Simulation summary

Ac2Te3S2 (C2) | DFT-r2SCAN | calculated electronic band gap 0.83 eV
Sc₉Al₃O₂ (P3̄m1) | r2SCAN, Reuss's bound at 300 K | r2SCAN Reuss-averaged bulk modulus at 300 K 87.7 GPa
SrW2O6 (C2/m) | r2SCAN+U (remark: the magnetic order is undecided) | largest local moment 0.45 Bohr magnetons | saturation magnetization 0.18 T | ferromagnetic stabilization energy relative to the lowest competing magnetic order 0.0 meV per magnetic atom
SrAlSn (P6̄m2) | DFT-r2SCAN | density 4.41 g/cm^3 | energy above the convex hull of competing phases 21 meV atom⁻¹ | E_coh per atom 3.39 eV per atom | density of states at the Fermi level 0.36 per eV per atom
ZnGaSnAs₃ (P222₁) | DFT-HSE06 | calculated smallest direct gap 0.90 eV
Cu₂MgHfO₄ (P2/m) | r2SCAN+U | atomic volume 12.5 A^3/atom
I-copper tungsten selenide, temperature: 900, bands: hse06, carriers: electrons, doping: 19 | strained cells' stresses (r2SCAN+rVV10) | longitudinal elastic stiffness given to AMSET 55 GPa
WO3 (Cc), (010) surface | r2SCAN+U | ionisation energy 8.95 eV
CsSnBi (Imm2), temperature: 300, mass of: Cs, mass: 23.0 | Boltzmann equation in r2SCAN, with Cs's mass set to 23 | average lattice thermal conductivity at 300 K (BTE, r2SCAN) with the atomic mass of one element changed 0.36 W/(m·K) | largest eigenvalue of κ_lat (r2SCAN, phonon BTE, T = 300 K, one element's mass altered) 0.37 W/(m·K) | minimum over directions of the lattice thermal conductivity κ_l at 300 K from r2SCAN Boltzmann transport with mass substitution on one element 0.35 W/(m·K) | ratio of maximum to minimum directional lattice thermal conductivity at 300 K from the Boltzmann transport equation with r2SCAN and an altered atomic mass for one element 1.06 | direction-averaged κ_L at 300 K without isotope scattering (r2SCAN phonon BTE, modified atomic mass for one element) 0.36 W/(m·K) | average frequency-normalised phonon broadening at 300 K from Boltzmann transport in r2SCAN with a modified mass for one element 6.31 %
rhombohedral bismuth telluride | DFT-HSE06 | N_v*K* (electrons, HSE06) 3.2 | minimum eigenvalue of the electron effective mass tensor at the HSE06 level 0.11 mₑ | HSE06 conduction-band effective mass in the heavy-mass direction 1.33 mₑ | smallest HSE06 direct gap between the first and second conduction bands near the band edge 0.72 eV | assured electron complexity factor (HSE06) 3.2 | assured HSE06 electron DOS effective mass 0.35 mₑ
PbHfB₂O₆ (R3̄), temperature: 300 | Boltzmann equation in PET-MAD, on a structure that the potential relaxed and DFT didn't | proportion of lattice thermal conductivity due to interband phonon tunnelling at 300 K (Boltzmann transport, machine-learned interatomic potential) 12.23 % | four-phonon scattering rate normalized to the total rate for heat-carrying phonons at 300 K (BTE with MLP force constants) 14.9 % | Λ at κ_cum/κ_L = 0.5 (MLP-based phonon BTE, 300 K) 5.7 nm | a-axis lattice thermal conductivity at 300 K (BTE, machine-learned potential) 2.58 W/(m·K) | MLIP-based phonon thermal conductivity in the b direction at 300 K from Boltzmann transport theory 2.58 W/(m·K) | c-axis lattice thermal conductivity at 300 K from the Boltzmann transport equation with a machine-learned potential 2.08 W/(m·K)
Tl₂TeS (Fmmm), temperature: 300, bands: hse06, doping: 20 | Boltzmann transport with scattering in proportion to the density of states (r2SCAN's bands fitted to HSE06's, with spin-orbit coupling) | n-type Seebeck coefficient S (n = 10²⁰ cm⁻³, T = 300 K, scattering rate ∝ DOS) -18 μV/K | Seebeck coefficient at 300 K and a hole concentration of 10²⁰ cm⁻³ (scattering rate proportional to the DOS) 65 μV/K